Simulation summary

[SCAN+rVV10] GaB4NP4 [R3m]: formation energy from the elements = -0.15 eV per atom
[rev-vdW-DF2] Sb2AsTe2 [C2/m]: atomic volume = 29.9 Å³/atom
[r²SCAN] BaSrCa4P2Bi2 [P4mm], P4mm order with 100% unlike pairs: calculated E_gap = 1.55 eV
[MN12-SX] BiScO4 [Cmmm]: calculated E_gap = 2.17 eV
[AM05] SnPb7S8 [Fm-3m]: atomic volume = 25.7 Å³/atom
[AM05] PtV [P4/nmm]: density of electronic states g(E) within roughly 0.2 eV on either side of the Fermi level = 0.837 states/eV per atom, mean Fermi speed = 3.465 10⁵ m/s
[rev-vdW-DF2] Bi4Te4SeS [P2/m], -0.75% uniaxial strain along [010]: energy relative to the unstrained structure = 0.326 meV per atom, uniaxial stress (tension positive) = -0.410 GPa
[r²SCAN] BiIrPb2O6 [R-3]: ΘD (elastic) = 284.2 K
[MACE-MPA-0 (machine-learned potential)] Co4LaSi [Cmmm] (remark: without LO-TO splitting): maximum zone-center phonon frequency (no LO-TO splitting) = 363 cm-1
[MACE-MPA-0 (machine-learned potential)] Ga3In2As5 [Imm2], +3% biaxial strain in the (001) plane: atomic volume = 26.6 Å³/atom
[HSE] In2CoSn [F-43m]: calculated E_gap = 0.00 eV
[HSE] AmRbO2F2 [R-3m], +2.25% biaxial strain in the (11-20) plane (remark: doubtful): calculated E_gap = 2.75 eV
[MACE-MPA-0 (machine-learned potential)] BePb3SSe3 [Cm] (remark: without LO-TO splitting): maximum zone-center phonon frequency (no LO-TO splitting) = 447 cm-1
[EAM (force field)] AlCu4Ag2 [R3m] (remark: without LO-TO splitting): maximum zone-center phonon frequency (no LO-TO splitting) = 265 cm-1
[rMS-RPBEl] Cr2SrO5 [P21/m]: magnetic moment per atom = 0.00 μ_B/atom
[GGA-PBEsol] Pd2Co [C2/m], spins ferromagnetic: density of electronic states g(E) within roughly 0.2 eV on either side of the Fermi level = 0.953 states/eV per atom, near-EF spin polarization = -71.04 %, Voigt–Reuss–Hill shear modulus = 70.93 GPa, modulus of elasticity (Hill average) = 190.8 GPa, largest atomic spin magnetic moment = 2.030 μ_B, Hill-averaged Poisson ratio = 0.345
[GGA-PBEsol] Fe2Pt [P-3m1], at 20 GPa: atomic volume = 11.9 Å³/atom
[mBJ] WIn6O12 [R-3], +5.4% shear strain between [1-100] and [0001] (remark: doubtful): directionally averaged hole effective mass (harmonic mean) = 2.563 m_0
[HSE] Cr3Au5 [Cmmm], at 2 GPa (remark: not the ground state): density of electronic states g(E) within roughly 0.2 eV on either side of the Fermi level = 0.278 states/eV per atom, near-EF spin polarization = -3.41 %, largest atomic spin magnetic moment = 4.169 μ_B
[r2SCAN+rVV10] In6NiCuPd4 [I4/mmm]: density of electronic states g(E) within roughly 0.4 eV on either side of the Fermi level = 0.277 states/eV per atom
[PET-OMat-S (machine-learned potential)] PtZr2Si2 [Immm]: bulk modulus = 151 GPa
[LDA] PbCs2F6 [Fm-3m]: atomic volume = 19.6 Å³/atom
[HSE] Pb4SSe2Te [I-4m2]: calculated E_gap = 0.58 eV
[optB88-vdW] NiTaGe [P4/nmm]: density of electronic states g(E) within roughly 0.2 eV on either side of the Fermi level = 0.802 states/eV per atom